## reconstructed SrO-terminated tetragonal SrTiO₃(001) after hydroxylation, with bridging OH on two Sr and lattice OH, in which 1.7 OH per nm² have been replaced by Cl, 1.21 nm^2 surface supercell
RPBE//r2SCAN+rVV10 results
modification-induced vacuum level shift, measured against the potential deep inside the slab: 1.37 eV